* C22H32Se4 (space group #2): DD-PBE0 calculated energy gap 3.46 eV
* C5H12S4 (space group #82): DD-RSH-CAM calculated energy gap 7.37 eV
* Pd6CuAuIn2 (space group #2), +0.8% (001) biaxial strain: HSEsol+SOC calculated energy gap 0.00 eV
* Ga3BP4 (space group #38): GGA-PBEsol calculated energy gap 0.75 eV
* Sc6WO12 (space group #148): r2SCAN+rVV10 calculated energy gap 3.69 eV
* RbLiTiF6 (space group P312): r2SCANh calculated energy gap 6.74 eV
* Sc4AsTeSe3 (space group #2), P-1-type order, 44% pairs of dissimilar atoms: r2SCAN+SOC calculated energy gap 0.00 eV
* ScPt5Sb (space group #123), uniaxial strain ∥ [100]: +3.6%, transverse dimensions constant: HISS+SOC calculated energy gap 0.00 eV
* WMo3S2Se6 (space group #187): HSE06+D3(BJ) calculated energy gap 0.91 eV
* Ge3Si3C2 (space group #25), -2.4% strain applied along the [001] axis: GFN1-xTB (tight binding) calculated energy gap 0.24 eV
* Rb2HfCl4Br2 (space group #12), constrained to the Cs2HfCl4Br2 lattice: HSE calculated energy gap 5.05 eV
* CrMnAs2 (space group #31), -0.5% (100) biaxial strain: HSEsol (remark: doubtful: it relaxed to a cell whose proportions differ from the given one's by over 8%) calculated energy gap 0.00 eV